First-principles data

Q: What does r2SCAN meta-GGA give for a Zn atom (neighbours O at 1.93, 1.95 and 1.99 Å; H at 1.72 Å; nearest metal Zn at 2.85 Å; 1.72 Å from the defect) at an O vacancy holding one H (charge -1; as H on metal; the missing O was bonded to 2 In and 2 Zn; nearest metals Zn at 2.1 Å, In at 2.2 Å, In at 2.3 Å, Zn at 2.3 Å and Ga at 3.4 Å) in low-density non-crystalline InGaZnO4 (mass density 5.24 g/cm³) (remark: such values missed their lab check; a learned potential made the glass; it may ionize in a larger cell; metals trap two of the electrons, and in HSE06 such forms are almost never as stable as charge +1)?
A: The ⁶⁷Zn NMR quadrupolar coupling parameter C_Q is 16.3 MHz and the asymmetry parameter η of the electric field gradient tensor is 0.82.